Relaxed structures from a DFT study of Ag on Zr's site in HfZrO4 (P21)

They can include metastable forms and reference structures, such as a clean host or a free molecule. Learned potentials proposed many of the starting structures, and made any amorphous part.

A periodic cell (AgHf16O64Zr15, net moment 1 μB), relaxed in HSE06:
96
Lattice="-0.0046 0 10.5321 10.0993 0 5.2652 -0.0023 10.1551 5.266" pbc="T T T"
O 2.116 0.029 1.922
Ag 1.332 2.353 2.376
O 2.854 3.206 3.333
O 0.27 1.356 3.85
O 0.182 6.405 3.849
O 5.293 1.268 3.896
O 0.033 3.949 4.179
O 2.895 0.695 4.519
O 2.852 5.821 4.55
O 7.967 0.711 4.6
Hf 3.852 2.519 5.111
Hf 1.19 0.04 5.443
Hf 1.15 5.11 5.436
Hf 6.256 0.01 5.466
O 7.15 3.217 5.932
O 2.179 8.337 5.93
O 2.178 3.286 5.976
O 4.852 1.263 6.5
O 10.039 1.349 6.503
O 4.872 6.334 6.455
O 4.83 3.812 6.688
O 2.188 0.74 7.185
O 7.251 0.735 7.198
O 2.159 5.833 7.206
O 7.214 5.768 7.176
Zr 1.172 2.583 7.732
Zr 6.212 2.564 7.732
Zr 6.27 7.561 7.735
Zr 1.187 7.697 7.73
Zr 3.871 0.001 8.074
Zr 8.958 0.062 8.066
Zr 3.832 5.095 8.078
Zr 8.957 5.055 8.066
Zr 3.99 10.066 8.137
O 7.901 3.252 8.596
O 2.949 8.198 8.617
O 7.923 8.372 8.587
O 2.867 3.258 8.65
O 0.162 1.307 9.105
O 5.212 6.339 9.116
O 0.188 6.397 9.127
O 5.239 1.269 9.157
O 0.206 3.837 9.283
O 5.238 3.81 9.322
O 0.208 8.944 9.301
O 5.25 8.878 9.35
O 2.845 0.747 9.849
O 7.963 0.723 9.833
O 7.861 5.874 9.798
O 2.858 5.746 9.877
Hf 8.903 7.633 10.343
Hf 3.892 2.537 10.363
Hf 8.925 2.589 10.364
Hf 3.86 7.575 10.389
Hf 1.119 0.002 10.601
Hf 6.245 0.002 10.713
Hf 1.102 5.088 10.733
Hf 6.223 5.086 10.69
O 7.227 3.286 11.249
O 7.213 8.339 11.232
O 2.194 8.375 11.234
O 2.148 3.213 11.292
O 9.918 1.314 11.734
O 9.904 6.396 11.745
O 4.808 1.247 11.792
O 4.86 6.332 11.753
O 4.845 3.801 11.934
O 9.858 8.932 11.88
O 9.909 3.842 11.985
O 4.878 8.886 11.977
O 7.225 5.804 12.448
O 7.208 0.758 12.459
O 2.147 5.814 12.454
Zr 6.208 2.569 13.008
Zr 6.253 7.621 13.002
Zr 1.165 7.654 12.984
Zr 8.902 0.038 13.312
Zr 3.819 5.076 13.311
Zr 8.929 5.129 13.331
O 7.892 3.305 13.896
O 2.877 8.349 13.885
O 7.945 8.371 13.857
O 5.216 6.341 14.367
O 0.179 8.913 14.54
O 5.155 3.809 14.58
O 5.253 8.888 14.603
O 7.892 5.853 15.085
Hf 8.915 2.609 15.625
Hf 3.921 7.589 15.605
Hf 8.93 7.658 15.612
Hf 6.22 5.056 15.959
O 7.255 8.368 16.507
O 9.703 3.95 17.036
O 9.924 6.437 17.01
O 4.906 8.852 17.217
O 9.921 8.946 17.187

A periodic cell (AgHf16O64Zr15, charge -1, net moment 2 μB), relaxed in HSE06:
96
Lattice="-0.0046 0 10.5321 10.0993 0 5.2652 -0.0023 10.1551 5.266" pbc="T T T"
O 2.162 0.462 1.922
Ag 1.306 2.357 2.373
O 2.938 3.258 3.351
O 0.184 6.386 3.833
O 0.183 1.285 3.892
O 5.266 1.271 3.867
O 0.052 3.913 4.157
O 2.854 5.812 4.55
O 2.89 0.711 4.556
O 7.923 0.726 4.563
Hf 3.861 2.538 5.085
Hf 1.172 0.033 5.424
Hf 6.239 0.005 5.447
Hf 1.158 5.081 5.42
O 7.192 3.239 5.945
O 2.173 8.316 5.936
O 2.177 3.27 5.965
O 4.856 1.267 6.482
O 9.901 1.251 6.453
O 4.863 6.345 6.455
O 4.851 3.815 6.672
O 2.171 0.724 7.185
O 7.225 0.717 7.193
O 2.163 5.802 7.195
O 7.222 5.781 7.182
Zr 6.221 2.549 7.722
Zr 1.179 2.561 7.735
Zr 1.186 7.64 7.716
Zr 6.252 7.59 7.726
Zr 3.866 0.008 8.06
Zr 8.942 0.033 8.064
Zr 8.957 5.048 8.053
Zr 3.851 5.087 8.06
Zr 3.93 10.13 8.1
O 7.9 3.248 8.594
O 2.892 3.252 8.598
O 2.901 8.293 8.594
O 7.921 8.36 8.589
O 0.177 1.288 9.115
O 5.234 1.269 9.126
O 5.215 6.348 9.1
O 0.174 6.367 9.109
O 0.209 3.824 9.291
O 5.24 3.817 9.316
O 0.198 8.905 9.304
O 5.238 8.884 9.334
O 2.85 0.747 9.825
O 7.914 0.721 9.822
O 2.851 5.798 9.826
O 7.878 5.856 9.801
Hf 8.912 7.618 10.342
Hf 3.888 2.545 10.356
Hf 8.931 2.558 10.354
Hf 3.858 7.6 10.363
Hf 1.142 5.074 10.725
Hf 6.229 5.085 10.689
O 2.216 3.308 11.206
O 7.243 3.288 11.242
O 7.23 8.347 11.229
O 2.185 8.366 11.222
O 4.869 6.349 11.72
O 9.902 6.356 11.725
O 4.841 1.268 11.755
O 9.905 1.296 11.751
O 4.881 3.813 11.934
O 9.899 8.885 11.921
O 9.922 3.819 11.979
O 4.868 8.885 11.957
O 7.212 0.736 12.45
O 2.17 5.834 12.444
O 7.224 5.802 12.449
Zr 6.228 2.563 13
Zr 1.167 7.647 12.978
Zr 6.232 7.617 12.995
Zr 8.909 0.032 13.323
Zr 3.829 5.06 13.314
Zr 8.925 5.097 13.321
O 7.923 3.275 13.877
O 7.927 8.344 13.86
O 2.868 8.353 13.867
O 5.213 6.344 14.363
O 5.238 3.812 14.581
O 0.172 8.904 14.561
O 5.233 8.888 14.593
O 7.902 5.825 15.085
Hf 8.935 2.579 15.634
Hf 3.872 7.601 15.61
Hf 8.925 7.634 15.609
Hf 1.15 10.143 15.926
Hf 6.223 5.07 15.96
Hf 6.225 10.152 15.967
O 7.24 8.351 16.495
O 9.919 6.404 17.002
O 9.788 3.891 17.085
O 4.882 8.874 17.216
O 9.911 8.924 17.189

A periodic cell (AgHf16O64Zr15, net moment 1 μB), relaxed in DD-RSH-CAM with forces of up to 0.12 eV/Å left:
96
Lattice="-0.0046 0 10.5321 10.0993 0 5.2652 -0.0023 10.1551 5.266" pbc="T T T"
O 2.155 0.07 1.902
Ag 1.327 2.367 2.372
O 2.819 3.221 3.351
O 0.264 1.353 3.83
O 0.156 6.396 3.821
O 5.292 1.257 3.883
O 0.003 3.954 4.2
O 2.893 0.709 4.512
O 2.831 5.83 4.531
O 7.954 0.729 4.585
Hf 3.842 2.506 5.117
Hf 1.199 0.032 5.436
Hf 1.153 5.092 5.432
Hf 6.272 0.003 5.473
O 7.16 3.234 5.943
O 2.195 8.353 5.949
O 2.196 3.306 5.995
O 4.882 6.327 6.433
O 4.871 1.256 6.488
O 10.064 1.344 6.483
O 4.846 3.804 6.709
O 2.213 0.766 7.168
O 7.281 0.761 7.185
O 7.232 5.785 7.157
O 2.176 5.853 7.19
Zr 1.177 2.567 7.74
Zr 6.218 2.552 7.732
Zr 6.28 7.54 7.737
Zr 1.195 7.675 7.726
Zr 8.965 0.052 8.065
Zr 8.944 5.041 8.062
Zr 3.827 5.079 8.07
Zr 4.015 10.051 8.154
O 7.877 3.275 8.611
O 2.925 8.239 8.636
O 7.901 8.392 8.601
O 2.852 3.277 8.666
O 0.155 1.286 9.087
O 5.224 1.263 9.138
O 5.189 6.331 9.092
O 0.165 6.383 9.098
O 0.193 3.821 9.298
O 5.221 3.801 9.341
O 0.198 8.938 9.314
O 5.237 8.868 9.382
O 7.948 0.744 9.819
O 2.829 0.767 9.83
O 7.829 5.901 9.779
O 2.835 5.77 9.854
Hf 8.894 7.616 10.345
Hf 3.889 2.521 10.368
Hf 8.92 2.575 10.371
Hf 3.844 7.562 10.39
Hf 1.104 5.08 10.728
Hf 6.224 5.077 10.689
O 2.16 3.224 11.314
O 7.245 3.308 11.267
O 2.21 8.394 11.252
O 7.237 8.36 11.252
O 9.936 1.307 11.718
O 4.871 6.324 11.73
O 9.915 6.38 11.722
O 4.833 1.238 11.775
O 9.888 8.924 11.905
O 4.855 3.79 11.953
O 9.927 3.832 12.006
O 4.899 8.878 12.006
O 7.23 0.781 12.443
O 2.165 5.825 12.438
O 7.24 5.825 12.433
Zr 6.214 2.56 13.012
Zr 1.164 7.637 12.985
Zr 6.255 7.61 13.013
Zr 8.897 0.024 13.307
Zr 3.812 5.061 13.307
Zr 8.918 5.112 13.323
Zr 3.867 10.142 13.336
O 7.875 3.324 13.913
O 2.848 8.374 13.895
O 7.924 8.398 13.872
O 5.19 6.332 14.341
O 5.137 3.799 14.598
O 0.157 8.895 14.554
O 5.229 8.878 14.632
O 7.871 5.873 15.066
Hf 8.913 2.598 15.635
Hf 3.893 7.578 15.613
Hf 8.926 7.649 15.606
Hf 6.218 5.048 15.949
Hf 1.122 10.136 15.856
Hf 6.249 10.141 15.976
O 7.281 8.388 16.522
O 9.703 3.952 17.042
O 9.945 6.437 16.98
O 9.941 8.943 17.207
O 4.936 8.845 17.254
